Simulation summary

GGA-PBEsol run on MgTi3Co4 in R-3m, neutral Mg-on-Co antisite (next to 6 Co, 3 Mg and 5 Ti), 32-atom cell finished: density of states N(E) averaged over approximately EF ± 0.4 eV = 0.789 states/eV per atom, DOS spin polarization near EF = 14.86 %, total spin magnetic moment of the cell = 6.146 μB, maximum site-projected spin moment = 0.625 μB
HSE06 run on rutile vanadium dioxide, La substitutional on vanadium (La_V), substitution level 1/8 finished: density of states N(E) averaged over approximately EF ± 0.4 eV = 0.000 states/eV per atom, total spin magnetic moment of the cell = 6 μB, maximum site-projected spin moment = 1.631 μB
HSEsol run on monoclinic Ag3Al in C2/m, No. 12, Pb substitutional on Al (Pb_Al), substitution level 1/8 finished: density of states N(E) averaged over approximately EF ± 0.4 eV = 0.247 states/eV per atom
GGA-PBEsol run on L12 PtNi3 in Pm-3m, Ge substituting for Ni, 1 in 24 finished: density of states N(E) averaged over approximately EF ± 0.4 eV = 1.491 states/eV per atom, DOS spin polarization near EF = -45.72 %, total spin magnetic moment of the cell = 16.13 μB, maximum site-projected spin moment = 0.674 μB
r²SCAN run on tetragonal CuIn5 in I4/mcm, No. 140, Au substitutional on Cu (Au_Cu), substitution level 1/4 finished: density of states N(E) averaged over approximately EF ± 0.4 eV = 0.368 states/eV per atom
HSE06 run on cubic Ba3MgO in Pm-3m, No. 221 finished: density of states N(E) averaged over approximately EF ± 0.4 eV = 0.759 states/eV per atom
GGA-PBEsol run on monoclinic Ta2W3MoN6 in Cm, No. 8, neutral Ta on the W site (Ta_W) (site 3 of 3), 36 atoms/cell finished: density of states N(E) averaged over approximately EF ± 0.4 eV = 0.437 states/eV per atom
LDA run on rhombohedral Si2GeSn in R-3m, No. 166, P substitutional on Si (P_Si) (next to 1 Si and 3 Sn), substitution level 1/16 finished: density of states N(E) averaged over approximately EF ± 0.4 eV = 0.186 states/eV per atom
r²SCAN+rVV10 run on Mn2V3O8 in C2/m (remark: doubtful: the average over energy may be far from the value at the Fermi level itself, and can even change the other way) finished: density of states N(E) averaged over approximately EF ± 0.4 eV = 0.296 states/eV per atom
GGA-PBEsol run on Ti2ZnN in P63/mmc finished: density of states N(E) averaged over approximately EF ± 0.4 eV = 0.546 states/eV per atom
BEEF-vdW run on Mg6ZnGa in Amm2 finished: density of states N(E) averaged over approximately EF ± 0.4 eV = 0.385 states/eV per atom
HSE06 run on tetragonal EuRhAl4Si2 in P4/mmm, No. 123, neutral Rh vacancy defect (Vac_Rh), 32 atoms/cell finished: density of states N(E) averaged over approximately EF ± 0.4 eV = 0.237 states/eV per atom, DOS spin polarization near EF = 2.92 %, total spin magnetic moment of the cell = 27.92 μB, maximum site-projected spin moment = 6.922 μB
r²SCAN run on monoclinic Ga3B5N4As4 in Cm, No. 8, neutral As on the Ga site (As_Ga) (next to 1 N), 32 atoms/cell (remark: doubtful) finished: density of states N(E) averaged over approximately EF ± 0.4 eV = 0.081 states/eV per atom
r²SCAN run on trigonal IrSn in P-3m1, No. 164, Li substitutional on Ir (Li_Ir), substitution level 1/18 finished: density of states N(E) averaged over approximately EF ± 0.4 eV = 0.394 states/eV per atom
MS-B86bl run on monoclinic CrPt2Al4 in C2/m, No. 12, Ga substitutional on Al (Ga_Al) (11-fold site), substitution level 1/24 finished: density of states N(E) averaged over approximately EF ± 0.4 eV = 0.193 states/eV per atom, total spin magnetic moment of the cell = 0.026 μB, maximum site-projected spin moment = 3.100 μB
HSEsol run on BaPdP in P-6m2, neutral Ba-on-Pd antisite, 24-atom cell (remark: doubtful) finished: density of states N(E) averaged over approximately EF ± 0.4 eV = 0.285 states/eV per atom
r²SCAN run on rhombohedral Sr2PtAl in R3m, No. 160, neutral Sr self-interstitial (Sr_i), 28 atoms/cell finished: density of states N(E) averaged over approximately EF ± 0.4 eV = 0.774 states/eV per atom
r²SCAN-L run on tetragonal Rh2ZnGe in P4/mmm, No. 123, Ir substitutional on Rh (Ir_Rh), substitution level 1/16 finished: density of states N(E) averaged over approximately EF ± 0.4 eV = 0.415 states/eV per atom
SCAN+rVV10 run on tetragonal Mg4CuO5 in I4/mmm, No. 139, Li substitutional on Cu (Li_Cu), substitution level 1/5 finished: density of states N(E) averaged over approximately EF ± 0.4 eV = 0.060 states/eV per atom, DOS spin polarization near EF = -91.10 %, total spin magnetic moment of the cell = 5.001 μB, maximum site-projected spin moment = 0.757 μB
GGA-PBEsol run on hexagonal Ta3InB2 in P63/mmc, No. 194, Hf substitutional on Ta (Hf_Ta) (3-fold site), substitution level 1/18 finished: density of states N(E) averaged over approximately EF ± 0.4 eV = 0.295 states/eV per atom
HSE06 run on tetragonal ScZr2Al in P4/mmm, No. 123, Hf substitutional on Zr (Hf_Zr), substitution level 1/16 finished: density of states N(E) averaged over approximately EF ± 0.4 eV = 0.812 states/eV per atom
r²SCAN run on tetragonal Ti5Ga11 in P4mm, No. 99, Cd substitutional on Ga (Cd_Ga) (site 7 of 7), 9.09% Cd-doped finished: density of states N(E) averaged over approximately EF ± 0.4 eV = 0.393 states/eV per atom
r²SCAN+SOC run on triclinic Ca3LaPt8 in P1, No. 1 finished: density of states N(E) averaged over approximately EF ± 0.4 eV = 0.566 states/eV per atom
LDA run on tetragonal Y2TaNbSi2 in P-4m2, No. 115, neutral Y self-interstitial (Y_i), 24 atoms/cell finished: density of states N(E) averaged over approximately EF ± 0.4 eV = 0.645 states/eV per atom
r²SCAN run on hexagonal ScPtZn in P-62m, No. 189 finished: density of states N(E) averaged over approximately EF ± 0.4 eV = 0.649 states/eV per atom, G_Hill = 29.05 GPa, Hill Young's modulus EH = 81.07 GPa, elastic stiffness coefficient c11 = 174.2 GPa, elastic stiffness coefficient c12 = 115.3 GPa, elastic stiffness coefficient c13 = 115.7 GPa
r²SCAN run on delta-Pd2Al3 in P-3m1, No. 164 finished: density of states N(E) averaged over approximately EF ± 0.4 eV = 0.220 states/eV per atom
vdW-DF-cx run on rhombohedral Sr2RuGa in R3m, No. 160, neutral Sr vacancy defect (Vac_Sr) (site 1 of 2), 28 atoms/cell finished: density of states N(E) averaged over approximately EF ± 0.4 eV = 0.677 states/eV per atom
LDA run on CoAsS in Pmn21, Se substituting for S, 1 in 8 finished: density of states N(E) averaged over approximately EF ± 0.4 eV = 0.186 states/eV per atom
optB88-vdW run on tetragonal Sr4SbP2 in I-42d, No. 122, In substitutional on Sb (In_Sb), substitution level 1/4 finished: density of states N(E) averaged over approximately EF ± 0.4 eV = 0.384 states/eV per atom
r²SCAN+D3(BJ)-ATM run on rhombohedral Zr3NbO in R-3m, No. 166 finished: density of states N(E) averaged over approximately EF ± 0.4 eV = 0.736 states/eV per atom
HSE06 run on Zr3W3Al2C4 in P3m1, Nb substituting for Zr (site 2 of 3), 1 in 12 finished: density of states N(E) averaged over approximately EF ± 0.4 eV = 0.324 states/eV per atom
rVV10 run on 4H(b)-tantalum diselenide, La substitutional on Ta (La_Ta) (site 2 of 2), substitution level 1/12 finished: density of states N(E) averaged over approximately EF ± 0.4 eV = 0.588 states/eV per atom